Computed values

* Na$_4$IrO$_4$ (I4/m), (0 0 1) face, 4.8 Å thin film: DFT (PBE) (remark: doubtful) net spin moment 0.33 μB per atom
* CuNi$_2$I$_6$ (C2/m), sheet, layer count 2: HSEsol (remark: not the ground state) net spin moment 0.41 μB per atom
* CoPd (P-6m2), (11-20) surface, 5.3 Å film: DFT (PBEsol) net spin moment 1.11 μB per atom
* CoFe (P-6m2): DFT (PBEsol) (remark: doubtful) net spin moment 0.13 μB per atom; vs experiment: CoFe (CuZn type, Pm-3m): saturation moment per atom = 2.35 μB (0 K, ordered state)